DFT results

Hg2SSe (R3m)
functional: Stillinger-Weber (force field)
isotropic shear modulus μ (Hill approximation): 21.29 GPa
E_VRH: 57.06 GPa
elastic constant C11: 90.87 GPa
elastic constant C12: 45.74 GPa
elastic constant C13: 42.13 GPa
elastic constant C33: 93.58 GPa